formula  space group  case  functional  remark  result
NbSi2  P6222, #180  substitutional Mo on the Si site  PBEsol on r2SCAN geometries  not checked against measurements  Mo impurity formation energy, referenced to bulk Mo and bulk Si 2.62 eV
TaCl5 adsorbed on W(110), with half a layer of O in threefold hollows (2×1)  -  coverage 0.88 per nm², reacted: split into TaCl3 (on O and W) and 2 × Cl (on W), 2 Ta-Cl bonds opened  vdW-DF2  not checked against measurements; other products may be lower  reactive adsorption energy from the gas (negative if exothermic) -1.50 eV
second intermediate (INT2) in Si-N bond cleavage by HF2⁻(aq) in silicon nitride represented by the cluster Si(NH2)3-NH2  -  no further explicit waters, etchant at 1 mol/L, associative path; at this point: adduct  ωB97M-V/SMD//B3LYP-D4  -  Wiberg bond order between the central Si and the leaving N 0.42; IAO atomic charge at the Si centre 1.76 e; IAO atomic charge on the departing N atom -0.80 e; Wiberg bond index of the newly formed Si–F bond 0.46
anatase (TiO2)  -  substitutional N on the O site, net spin moment: 2 μB for charge +3, 1 μB for charge +2, metastable defect configuration for charge +2  r2SCAN + one-dimensional multiphonon theory with HSE06 coupling  one charge is never the lowest (negative U); the host also self-traps holes; from an extrapolated curve; such values missed their lab check badly, and real capture can be far faster  hole trapping cross-section at room temperature, direct multiphonon mechanism, trap charge +2 before capture 8e-17 cm²
otherwise bare InN(10-10)  -  reaction GaCl2* → GaCl* + Cl* (decomposition of an adsorbed fragment; the group's Cl moves to a surface In atom that is three or more bonds from its site, and its Ga atom bonds to a surface N atom that is two bonds from its site) at two bonded surface atoms (In-H and N-GaCl2), 1.61 nm² surface cell  transition-state theory on HSE06-D3(BJ)//r2SCAN+rVV10  r2SCAN+rVV10 missed its lab check on barriers; the surface rearranged as it relaxed  log k (base 10, s⁻¹) relative to the beginning of the reaction pathway, T = 400 °C 11.0; log k (base 10, s⁻¹) relative to the beginning of the reaction pathway, T = 550 °C 11.3; log k (base 10, s⁻¹) relative to the beginning of the reaction pathway, T = 700 °C 11.6
non-crystalline Ga-Zn oxide of metal composition Ga:Zn = 1:1  -  O atom (bonded to 2 Ga and 1 Zn; 3.68 Å from the defect) at an O vacancy (charge +2; the missing O was bonded to 2 Ga and 1 Zn; nearest metals Ga at 1.9 Å, Zn at 2.0 Å, Ga at 2.7 Å, Ga at 3.3 Å and Zn at 3.4 Å)  HSE06 on r2SCAN geometries  such values missed their lab check; a learned potential made the glass; the sign means little, as η is near 1  ¹⁷O quadrupole coupling C_Q (eQV_zz/h) 5.02 MHz
hydroxylated wurtzite ZnO(10-10) slab bearing 3.0 terminal OH groups, 3.0 bridging OH groups and 3.0 H2O molecules per square nanometer  -  band of the Zn-O stretch of OH bonded to Zn (4 modes per cell), cell area 1.3 nm²  PBEsol  -  average interatomic distance in the bonds that stretch 1.946 Å
PtAl2  Fm-3m  fluorite-type structure, in uniaxial strain normal to (111), lateral lattice held  RPBE  -  true stress at 1.2% elongation 2.13 GPa; true stress at 3% elongation 5.03 GPa; true stress at 6% elongation 9.39 GPa; true stress at 9% elongation 13.0 GPa; true stress at 12% elongation 15.7 GPa; true stress at 15% elongation 17.8 GPa
pristine (-111) facet of m-ZrO2  -  surface O atom (bonded to 3 Zr, and to Si of the adsorbate; 0.1 Å below the adsorbate-free surface's top heavy atom) beside intact adsorbed SiH2I2, surface coverage 0.75 nm⁻²  r2SCAN on r2SCAN+rVV10 geometries  partly dissociated, with a bond stretched by over 18%; at best metastable, as a reacted form is lower  Bader effective charge of oxygen in the ground state -1.56 e; Bader charge of O with the core hole (hole charge included) -0.94 e
reaction TiCpCl3(g) + 5 Al(C2H5)3(g) → Al3Ti(s) + AlCp(g) + AlCl3(g) + 15 C2H4(g) + 15/2 H2(g)  -  -  ωB97M(2) with measured sublimation enthalpies and rev-vdW-DF2's formation energy of the solid  the same calculation in ωB97M-V missed its lab check  heat of reaction at 298 K (ΔH) 12.91 eV
Ge(100)-(2×1) with one OH and one H coadsorbed on each dimer in a non-alternating arrangement along the row  -  F atom (bonded to Ge of the surface; F-surface Ge 1.80 Å) of reacted ClF3 (split into ClF (with no bond to the surface) and 2 × F (on Ge)), surface coverage 0.78 nm⁻²  r2SCAN ΔSCF on r2SCAN+rVV10 geometries  other products may be lower  F 1s BE (vs. E_vac of the adsorbate-free surface, one-point calibration to experiment) 689.35 eV
β-Ga2O3  C2/m  C on O's site next to Ge on Ga's site, in its lowest form at each charge  HSE06  the supercell may bias an open shell's anisotropy; not checked against measurements  lowest eigenvalue of the elastic dipole tensor in charge state 0 (positive for lattice expansion) 0.0 eV; middle principal value of the elastic dipole tensor P_ij at q = 0 (positive = expands the crystal) 4.2 eV; largest eigenvalue of the defect force-dipole tensor at charge 0 (positive when the defect expands the lattice) 7.6 eV
a-In–Ga–Zn–O with cation ratio In:Ga:Zn = 3:1:1  -  In atom (bonded to 5 O; 3.24 Å from the defect) at an O vacancy (charge +2; the missing O was bonded to 1 In, 1 Ga and 1 Zn; nearest metals In at 2.1 Å, Ga at 2.1 Å, Zn at 2.4 Å, In at 3.2 Å and Ga at 3.3 Å)  r2SCAN  not checked against measurements; a learned potential made the glass; without the cell's charged background, about 0.2 eV higher per unit of positive charge; with the core hole its sign may differ  ΔE_B(In 1s, initial state) with respect to the pristine-film In average 0.34 eV; In 1s BE shift (initial state only, same atom, defective minus pristine) -0.15 eV
InAlP2 (P-4m2) with Ge on 1.56% of the P sites (3.4×10²⁰ cm⁻³)  -  ordered alloy, periodic array of neutral dopants, at the undoped r2SCAN lattice, no spin-orbit coupling  TASK on r2SCAN geometries  not checked against measurements  spin magnetic moment per dopant atom 1 μ_B; local spin moment m_Ge 0.22 μ_B; magnetic moment on the atoms neighboring Ge 0.10 μ_B
the gas-phase protolysis TaH3(CH3O)2 + H2 → TaH4(CH3O) + CH3OH  -  -  ωB97M-V//ωB97X-D3(BJ)  this method missed its lab check on activation energies; the saddle lies below the separated products  enthalpy barrier at 298 K with respect to the free reactants on the singlet potential energy surface 142.7 kJ mol⁻¹
the reaction cyclo[C(CH2CH3)(SiH3)CHCHCHCH]* → (EtCp)* + SiH3* on Ni/Si-terminated NiSi(010) (axes b < a < c)  -  -  optB88-vdW//rev-vdW-DF2  not checked against measurements; a pose with a barely broken bond is lower  ΔE_r (each adsorbed species calculated separately) -0.27 eV
supported In_6 cluster on 1L SnS2 (1T polytype)  -  most favorable adsorption geometry found, cluster unreacted with the surface  PBEsol  the same calculation in r2SCAN+rVV10 missed its lab check; a larger cell may hold a lower, longer shape; rests on an intact structure that is metastable against reacting with the surface  island binding energy per atom with respect to well-separated adatoms (> 0 if bound) -0.15 eV; binding energy of one atom to the rest of the adsorbed cluster, relative to an isolated adatom (positive if bound) 0.06 eV; binding energy per atom relative to free atoms (positive = bound) 2.42 eV; E_frag (4 + 2 atoms, fragments adsorbed) -0.02 eV; E_frag (3 + 3 atoms, fragments adsorbed) -0.02 eV
AlN(10-10) passivated with one NH2 group on every outermost Al and one H atom on every outermost N  -  band of the Al-N stretch of NH2 bonded to Al (mixed with the motion of the slab's own bonds; 5 modes per cell) at the reacting site before the step N-H* + N-Hf(NH2)3* → (N)2Hf(NH2)2* + NH3 (earlier: HfCl4 binds at N-H and loses Cl as HCl, then NH3 replaces the grafted group's Cl with NH2, releasing HCl (three times)), cell area 0.9 nm²  PBEsol  another conformer than in r2SCAN+rVV10  intensity-weighted harmonic frequency ΣI_iω_i/ΣI_i 729 1/cm
a-In–Ga–Zn–O with cation ratio In:Ga:Zn = 5:1:6  -  Zn atom (bonded to 4 O at 1.92 to 2.11 Å), quenched structure 5, no defects  LAK on r2SCAN geometries  such values missed their lab check; a learned potential made the glass  ⁶⁷Zn quadrupolar coupling constant C_Q 31.2 MHz
gaseous CoFCl(tmeda)  -  name: chlorofluoro(tetramethylethylenediamine)cobalt  ωB97X-D3(BJ)  -  Hirshfeld spin density on Cl 0.09; Hirshfeld spin population on the tetramethylethylenediamine ligand 0.14
CuAu-I ordered GaInAs2  -  As vacancy neighboring substitutional Te on the As site, In and Ga in alternate (001) planes (the real alloy is mostly random), charge +2, atom: In with 2 As at 2.70 to 2.76 Å, 1 Te at 2.93 Å and 1 In at 3.05 Å, 1.9 Å from the defect  r2SCAN  -  ground-state partial charge on indium from Bader analysis 0.46 e; defect-induced change in the Bader charge on indium -0.25 e
thermal ALD Co from Co(C5H5)2 and H2O on Co(0001) substrates  -  doses: 10 Pa for 2 s then 100 Pa for 10 s, with 5 s purges  a mean-field microkinetic model on rev-vdW-DF2 (worse than guessing on published processes)  this model missed its lab check; may miss an oxide, with no Hubbard U; the model has no sink for the precursor's carbon, so any that stays limits growth; rests on which adsorbates are assumed to crowd each other; the precursor may go on decomposing, so the real window may end far lower; the film may be impure  lower bound of the atomic layer deposition temperature window, scanned over 50–400 °C 275 °C
a-In–Ga–Zn–O with cation ratio In:Ga:Zn = 3:2:1  -  O atom (bonded to 3 In and 1 Zn; 3.59 Å from the defect) at an O vacancy (charge +2; the missing O was bonded to 1 Ga and 3 Zn; nearest metals Zn at 2.4 Å, Zn at 2.5 Å, Zn at 2.6 Å, Ga at 2.7 Å and In at 3.1 Å)  r2SCAN  such values missed their lab check; a learned potential made the glass  ¹⁷O quadrupole coupling C_Q (eQV_zz/h) 2.20 MHz; η_Q 0.85
hydroxylated α-Al2O3(0001), with 15.3 bridging OH per nm²  -  reaction O-H* + VO(OiPr)3 → O-VO(OiPr)2* + iPrOH (first ligand exchange), 1.37 nm² cell  r2SCAN+rVV10  -  V-O bond length of the newly formed bond in the product 1.74 Å